First-principles data

Task: estimate the PBE result for CaNi2Si (space group P63/mmc).
Answer: enthalpy of formation -0.55 eV atom⁻¹

Q: What does r2SCAN give for Al4AuCaZn2 (space group P4/mmm)?
A: The atomic volume is 18.8 Å³/atom.

Task: estimate the r2SCAN result for NbN2 (niobium dinitride) (space group P21/c).
Answer: density 6.99 g/cm^3, energy relative to competing phases 229 meV per atom, cohesive energy (E_coh) 6.06 eV atom⁻¹ and DOS at EF 0.06 per eV per atom

Q: What does r2SCAN give for F6HgPdRb2 (space group P21/c)?
A: The site magnetic moment (max.) is 1.33 μB, the μ_0M_s is 0.00 T and the energetic preference for ferromagnetism over the lowest-lying alternative ordering is -52 meV per magnetic atom.

Task: estimate the r2SCAN+rVV10 result for Cl3STa (space group P-421m).
Answer: enthalpy of formation -1.42 eV atom⁻¹

Q: What does r2SCAN give for BBeFe (space group P4/nmm)?
A: The site magnetic moment (max.) is 1.54 μB, the μ_0M_s is 0.00 T, the magnitude of the spin polarisation P at the Fermi energy is 0.0 % and the energetic preference for ferromagnetism over the lowest-lying alternative ordering is -38 meV per magnetic atom.

Task: estimate the r2SCAN result for Ir3N2Si3Ta10 (space group P-62m).
Answer: enthalpy of formation -0.73 eV atom⁻¹

Q: What does r2SCAN give for NiOsSe4 (space group P21/c)?
A: The atomic volume is 18.1 Å³/atom.

Task: estimate the vdW-DF3-opt2 result for Sr3CdBr8 (space group R-3m).
Answer: density 4.12 g/cm^3 and energy relative to competing phases 72 meV per atom

Q: What does PBE0 give for scheelite-type lutetium lithium fluoride?
A: The atomic volume is 11.6 Å³/atom.

Q: What does r2SCAN+rVV10 give for Bi9O8Cl11 (space group P-1) (no spin)?
A: The calculated Eg is 3.00 eV.

Task: estimate the an optimally tuned hybrid (PBE-based) result for SrSiF6 (strontium silicofluoride) (space group I4/m).
Answer: tuned short-range Fock exchange fraction α 49.0 % and spread of the Wannier function used for tuning 2.36 Å²